Computed values

When the (103) AlCd4Y5 surface (P4/mmm, no. 123) is calculated with r2SCAN, the surface energy σ is 1.22 J/m2.